{"compound": "amorphous HfO2 with 6.7 OH/nm²", "system": "tetrakis(dimethylamido)hafnium adsorbed on a full inhibitor layer of p-toluidine (bound by toluidine + OH* → C7H8N* + H2O; 4.2 per nm²), less one molecule per cell,, 1.19 nm² surface unit cell", "method": "r2SCAN+rVV10", "remark": "not checked against measurements; one patch of a glass that a learned potential made", "molecular ΔE_ads (negative for binding) [eV]": -0.95}